Computed values

polar orthorhombic (Pca21) ZrO2 with La on 6.25% of the cation sites, Ti on 3.12% of the cation sites and compensating vacancies on 1.56% of the O sites, stress-free, one quasi-random Zr29La2TiO63 cell, uniform polarization reversal through the tetragonal structure by r2SCAN meta-GGA (remark: the same calculation in r2SCAN+rVV10 missed its lab check; real films switch at far lower fields) -> homogeneous-switching coercive field from the path's steepest slope, forward 8.4 MV/cm, intrinsic coercive field from max. dE/dP along the path, backward switching 6.4 MV/cm
zircon-type ZrSiO4, zinc incorporated on the zirconium sublattice by r²SCAN with HSE06 band edges + a polaron self-interaction correction (remark: a charge may not be stable) -> 0–0 transition energy for electron capture starting from charge state -1 4.96 eV, reorganization energy for electron capture by the q = -1 defect 1.13 eV, mean phonon energy Eph for capture of an electron by the -1 charge state 73 meV, Huang–Rhys factor S (lower bound, electron capture, q = -1) 15.5, classical barrier for nonradiative electron capture in the -1 charge state 3.23 eV, PL band width W(300 K) for electron capture by the -1 state 0.72 eV